DFT results

Formula, Symmetry, Case, Method, Remark, Result
Tl4C2SeS5, C2, -, r2SCANh, -, calculated Eg (direct) 2.560 eV
La2IrIn8, "P4/mmm, no. 123", -2% uniaxial strain along [110], r²SCAN, -, "DOS near EF (about ±0.4 eV) 0.375 states/eV per atom; energy relative to the unstrained structure 3.228 meV per atom; uniaxial stress (+ tensile, − compressive) -1.987 GPa"
KNaPo, "P4/nmm, no. 129", -, HSE, -, calculated bandgap energy 1.9 eV
CsErS2, P63/mmc, -, PET-OMat-S (machine-learned potential), not the ground state, cell volume per atom 29 Å^3/atom
CrPtF6, "P-1, no. 2", no spin, GGA-PBEsol, -, cell volume per atom 14 Å^3/atom
VCrB4, "Pmma, no. 51", on the lattice of VWB4, PBEsol+DMFT, -, calculated bandgap energy 0.0 eV
Pt6Ni5Si, "Cmmm, no. 65", -, HISS, "doubtful: the run may have ended in a false, metastable or unconverged electronic or spin state", total magnetic moment per atom 0.5 Bohr magnetons per atom
Cu2NiSn3, "Cmmm, no. 65", -, GGA-PBEsol, -, formation energy -0.1 eV/atom
HfTa2Fe3, "P4/mmm, no. 123", -, PET-OMat-S (machine-learned potential), -, cell volume per atom 15 Å^3/atom
C8H26In2N4, P-1, -, HSE06+D3, -, density 1.875 g/cc; average nearest-neighbor distance 1.193 Å; a-axis length 6.193 Å; lattice constant b 7.150 Å; lattice parameter c 8.805 Å; average distance from the In site to its first coordination shell 1.717 Å
BaSrPb2Se4, "P2/m, no. 10", -, PET-MAD-S 1.6 (machine-learned potential), -, wavenumber of the lowest-lying optical phonon at the Brillouin zone centre (negative if imaginary) 31.85 cm^-1
NaSrSb, "P63/mmc, no. 194", -, PBEsol+D3, -, formation energy -0.8 eV/atom
KMg4As3, "R-3m, no. 166", -, HSEsol, -, calculated Eg (direct) 1.469 eV
Ti2NbNi3, "Amm2, no. 38", -, GGA-PBEsol, -, cell volume per atom 13 Å^3/atom
CsLuCl2Br2, "R3m, no. 160", -, r²SCAN, -, harmonic average of the effective mass of holes over crystal directions 1.880 m_0
Cs4Li2PBi, "Amm2, no. 38", -, GGA-PBEsol, -, 193 nm extinction coefficient 0.869